Calculated properties

crystal, symmetry, theory, formation energy referenced to the P21/m phases of TeOSe and TeOS [meV atom⁻¹]
Te2O2SeS, Pm, HSE06+D3, 2.609